Calculated properties

Formula & Functional & d_Ru–Cl of the adsorbed species [Å] \\
\hline
adsorbed Ru(CH$_{3}$)Cl(CO)$_{3}$ on Ru(0001) & rev-vdW-DF2 & 2.54 \\